Computed values

[r²SCAN] OSc2Y2 (No. 123): bulk modulus = 69 GPa
[isotropic Eliashberg theory in r²SCAN] In7La3Ni2 (No. 65): superconducting temperature by isotropic Eliashberg theory = 1.3 K
[phonons alone in r²SCAN, at 300 K] epsilon-Ag3Sn (No. 59): mean free path of electrons at 300 K in r2SCAN = 13.5 nm
[r²SCAN] CoGe3Hf3 (No. 12), (10-1) surface, non-spin-polarized: work function = 3.79 eV
[r²SCAN] CaCu7O12 (No. 204): density = 5.99 g/cm³, energy above competing phases = 59 meV/atom, cohesive energy = 4.03 eV/atom, states at Fermi level = 0.41 per eV per atom
[HSE06+D3] hexagonal H3O3Sm (remark: 4f levels left out): calculated least direct gap = 5.55 eV
[isotropic Eliashberg theory in r²SCAN] PdZnZr6 (No. 139): superconducting temperature by isotropic Eliashberg theory = 0.8 K
[r²SCAN+U with independent particles and r²SCAN+U's gap] NiO4Te (No. 14): spread of the onset of absorption between polarisations = 0.54 eV, electronic permittivity by independent particles = 4.68, absorption coefficient at 589 nm = 0.18 per μm, limiting solar efficiency of a film 30 nm thick = 2.75 %
[r²SCAN] Si4Y3 (No. 63): ratio of the second-greatest to the greatest of the three principal plasma energies = 0.88, share of sunlight that a flat surface absorbs = 46 %, plasmonic quality −ε1/ε2 at 1064 nm = 0.00, reflectance at 1064 nm = 52 %, contrast of the reflectance between polarisations at 1064 nm = 11 points
[strained cells' levels (r²SCAN, without spin-orbit coupling)] ZnIn2GeN4 (I-42m): holes' deformation potential = 1.3 eV
[r²SCAN] antiperovskite Sc3InC (Pm-3m): shear modulus = 89 GPa, Young's modulus = 209 GPa
[r²SCAN] FeMnO6Y2 (No. 14): volume = 11.2 Å³/atom